crystal; system; theory; remark; Al 2p3/2 chemical shift referenced to the substrate's own Al 2p3/2 line [eV]
amorphous Al2O3 with a surface OH density of 7.2 nm⁻²; "surface Al atom (bonded to 5 O, and to N of the adsorbate; 1.8 Å below the adsorbate-free surface's top heavy atom) beside intact adsorbed Mo(NMe2)4, coverage 0.90 per nm²"; PBEsol ΔSCF on r²SCAN+rVV10 geometries; "its lab check passed, but had no case like this; one small patch, and a learned potential made the glass; the surface is metastable, as it has a lower form; at best metastable, as a reacted form is lower"; 0.21